First-principles data

Task: estimate the MACE-MPA-0 (machine-learned potential) result for Ge2 Se1 Sn2 Te3 in Cm.
Answer: ΔHf -0.23 eV per atom

Task: estimate the vdW-DF-cx result for In1 Sb1 Se3 in R3m.
Answer: ΔHf -0.39 eV per atom